## V_O defect in amorphous InGaZnO4 with a low density of 5.24 g/cm³, model 6 (168 atoms/cell)
DFT-r2SCAN results
remark: a learned potential made the glass; not checked against measurements
average site energy over all O sites, referenced to the lowest-energy configuration found, q = +2, local relaxation only: 1.57 eV
standard deviation of the energy over all O sites at charge +2, each only locally relaxed: 0.69 eV

## a-SiO2 with a surface OH coverage of 4.1 per nm², reaction O-H* + AlMe2(OiPr) → O-AlMe2* + iPrOH (AlMe2(OiPr) = isopropoxodimethylaluminium) at a full inhibitor layer of acetic acid (bound by AcOH + OH* → C2H3O2* + H2O; 3.4 per nm²), 1.45 nm² slab cell, gas phase at 10 Pa
transition-state theory on optB88-vdW//r2SCAN+rVV10 results
remark: not checked against measurements; one patch of a glass that a learned potential made; the slab has a lower form; with estimated vibrations
base-10 logarithm of the per-site net rate in s⁻¹ at 150 °C, assuming no competing reactions: 2.0
base-10 logarithm of the per-site net rate in s⁻¹ at 250 °C, assuming no competing reactions: 1.8
base-10 logarithm of the per-site net rate in s⁻¹ at 350 °C, assuming no competing reactions: 1.0